Computed values

With PBEsol, we obtain for BaMg2O3 [Immm] a volume of 13.2 Å3/atom.
Calculations on Hg$_{5}$MgS$_{4}$Te$_{2}$ [P3m1] with HSE06 yield a volume of 28.4 Å3/atom.
Calculations on Ba4BiAsO8 [Cmmm] (+0.75% uniaxial strain along [100]) with r2SCAN yield a strain energy of 0.377 meV atom⁻¹ and a uniaxial stress σ (positive in tension) of 0.960 GPa.
Calculations on Sr$_{4}$Ir$_{2}$Pt$_{2}$C$_{3}$N [Fmmm] with PBEsol yield a shear sound speed (polycrystalline) of 2.360 km s⁻¹ and a Debye temperature from elastic constants of 294.0 K.
With SCAN0, we obtain for YScAlN$_{3}$ [P3m1] a calculated bandgap energy of 2.32 eV.
Calculations on NbIrSi$_{2}$ [Pmc2$_{1}$] with PBEsol yield an incompressibility of 209 GPa.
Calculations on In$_{6}$AlAs$_{6}$Bi [R3m] with PBEsol yield an enthalpy of formation of -0.14 eV/atom.
With EAM (force field), we obtain for CoPt$_{3}$Ni$_{4}$ [P4/mmm] a volume of 12.2 Å3/atom.
With r2SCAN, we obtain for PbHg$_{2}$ZnTe$_{4}$ [Pmm2] a unit cell dimension a of 4.574 Å, a lattice constant b of 9.909 Å, a c-axis length of 6.395 Å, a ρ of 6.784 g/cm3, a mean nearest-neighbour distance of 2.783 Å and a mean interatomic distance between tellurium and its 4 nearest neighbouring atoms of 2.886 Å.
With PBEsol, we obtain for Al4SbAs3 [P-43m] an orientationally averaged effective hole mass (harmonic average) of 0.199 m_0, a Hill shear modulus of 36.15 GPa, a VRH Young's modulus of 91.81 GPa, a maximum zone-centre phonon frequency ω$_{max}$ of the modelled cell of 381.7 cm^-1, a ΔH$_{mix}$ relative to AlAs (F$\bar{4}$3m) and AlSb (F$\bar{4}$3m) of 26.80 meV atom⁻¹ and a Voigt-Reuss-Hill Poisson ratio ν$_{VRH}$ of 0.270.
Calculations on Zr5Cr [Cmmm] with AM05 (remark: doubtful: it includes the strain energy of another functional's geometry) yield an enthalpy of formation of 0.17 eV/atom.
With HSE06, we obtain for SrHOBr [P6$_{3}$mc] a lowest q = 0 optical phonon frequency ν$_{opt}$ (minus sign if imaginary) of 35.05 cm^-1.